First-principles data

Formula & Symmetry & Case & Method & Remark & Result \\
\hline
monoclinic hafnia & P21/c, no. 14 & complex formed by La at the Hf position and Zr at the Hf position, spin magnetic moments of 3 and 2 μB in charge states +2 and +1, respectively & DD-r2SCAN & such values missed their lab check & effective vibrational quantum ħΩ at charge +2 along the generalized coordinate Q between charge states +2 and +1 26 meV; ΔE_rel at q = +1, initial geometry q = +2 1.38 eV; Huang–Rhys factor S for relaxation in charge state +1 from the geometry of charge state +2 42; effective vibrational quantum ħΩ at charge +1 along the generalized coordinate Q between charge states +2 and +1 28 meV; emission linewidth at 0 K for electron capture by the +2 charge state 0.54 eV \\
dried amorphous SiO2, with strained, exposed Si and 1.4 free OH per nm² & - & reaction O-H* + Si2Cl6 → O-Si(SiCl3)Cl2* + HCl (first ligand exchange; SiCl3 = trichlorosilyl), 1.45 nm² cell & RPBE//r2SCAN+rVV10 & not checked against measurements; includes a rearrangement after desorption; one patch of a glass that a learned potential made & energy change on desorption of the product molecule (adsorbed → gas) -0.74 eV \\
O2 on Ru(10-15) precovered with 1.8 ethylbenzene molecules per nm² & - & 1.69 nm² cell, PhEt: ethylbenzene & rev-vdW-DF2 & this method missed its lab check on clean surfaces; an adsorbed state may be short-lived; only a state on top of the layer, and a chemisorbed one may have been missed; it may split as it lands & adsorption energy (negative values indicate binding) -0.30 eV \\
OH⁻ attack on a TaO(OH)2-OTaO(OH)2 cluster representing Ta2O5 with Ta–O bond rupture in aqueous medium & - & hydrolysis reaction, 6 additional explicit waters, etchant concentration 1 mol/L & LC-ωPBE-D3(BJ)/SMD//B3LYP-D4 & this method missed its lab check; includes the metal's uptake of water; the metal may hold too few waters; forms with a further bridge, which can be much lower, were left out & G_rel of the reactant complex (RC) at 25 °C, with the infinitely separated reactants set to zero -158.1 kJ mol⁻¹; activation free energy ΔG‡ for breaking the Ta-O bond at 25 °C (referenced to infinitely separated reactants) -98.3 kJ mol⁻¹; G_rel of the product complex (25 °C, reference: infinitely separated reactants) -122.5 kJ mol⁻¹ \\